Calculated properties

1. Sr₄AuHg₃ in #25: SevenNet-0 (machine-learned potential) V/N 33.7 A^3/atom
2. MgBiSeS in R3m: PBEsol V/N 22.3 A^3/atom
3. CsLiZnS₂ in #119: PBEsol V/N 22.3 A^3/atom
4. K₃TaSeTe₃ in #160: HSE06 V/N 38.8 A^3/atom
5. BeCd₂Se₂Te in #156: r2SCAN V/N 26.8 A^3/atom
6. Mo₂Co₅NiAl₄ in #139: HSE06 V/N 11.6 A^3/atom
7. Nb2MoIrO8 in Imm2: r2SCAN V/N 11.4 A^3/atom
8. InNbBr5 in Imma: PBEsol V/N 36.7 A^3/atom